Simulation summary

- the aqueous cleavage of the Si-Ge bond of SiF3-Ge(GeH3)3 (a cluster model of SiGe) by OH⁻, 3 further explicit waters, etchant at 1 mol/L, associative path: ωB97M-V/SMD//B3LYP-D4 (remark: this method missed its lab check; no saddle was found, so a constrained structure stands in for it) electronic energy of the first saddle point (Si–O bond making with H transfer) relative to the separated-reactant asymptote -24.9 kJ mol⁻¹
- the aqueous oxidation of the Si-Si bond of SiF3-SiH2SiH3 (a cluster model of silicon) by HO2⁻, 3 further explicit waters, etchant at 1 mol/L, multistep oxidation: ωB97M-V/SMD//B3LYP-D4 (remark: this method missed its lab check; no saddle was found, so a constrained structure stands in for it) electronic energy of the first saddle point (Si–O bond making with H transfer) relative to the separated-reactant asymptote -28.6 kJ mol⁻¹
- breaking of the Sc-O bond in a cluster model of Sc2O3, Sc(OH)2(H2O)-OSc(OH)2(H2O), on reaction with HCl in the aqueous phase, microsolvated by 3 additional H2O, c(preassociated etchant) = 1 mol/L, entering ligand first adds to the metal center: ωB97M-V/SMD//B3LYP-D4 (remark: this method missed its lab check; includes the metal's uptake of water; the metal may hold too few waters; forms with a further bridge, which can be much lower, were left out) electronic energy of the first saddle point (Sc–Cl bond formation) measured from the separated reactants -184.9 kJ mol⁻¹, electronic energy of the scandium–oxygen bond cleavage transition state (TS2) referenced to the infinitely separated reactants -165.9 kJ mol⁻¹